First-principles data

[HSE06 hybrid DFT] trigonal Co2Ga3 [P-3m1]: D(E) averaged from about 0.2 eV below to about 0.2 eV above EF = 0.535 states/eV per atom
[HISS] orthorhombic TaMo6Cr [Cmmm]: D(E) averaged from about 0.2 eV below to about 0.2 eV above EF = 0.460 states/eV per atom